First-principles data

MgCd₂Zn₃Te₆ (P3m1, No. 156)
functional: PET-OMat-S (machine-learned potential)
remark: without LO-TO splitting
highest Γ-point phonon frequency: 264 cm⁻¹

LaRu (P6₃/mmc, No. 194)
functional: MACE-MPA-0 (machine-learned potential)
remark: without LO-TO splitting
highest Γ-point phonon frequency: 220 cm⁻¹